First-principles data

* Pt in place of one Si atom in the top plane of the Si-terminated C54-TiSi2(111) surface, axes a < b < c: rev-vdW-DF2 (remark: the clean surface is partly reconstructed; metastable, as the impurity lies lower away from the site) Pt z-coordinate relative to the top atoms of the clean slab (positive towards vacuum) -0.11 Å, off-site relaxation distance of platinum 0.30 Å, minimum Pt–Si interatomic distance 2.32 Å, minimum Pt–Ti interatomic distance 2.60 Å, net Bader charge of Pt -1.49 e, maximal displacement magnitude among host atoms 0.40 Å